Computed values

Crystal, Symmetry, Case, Functional, Density of states N(E) averaged over approximately E_F ± 0.2 eV [states/eV per atom]
orthorhombic Pb₃Ge₅, #38, on the lattice of Sn3Ge5, GGA-PBEsol, 0.176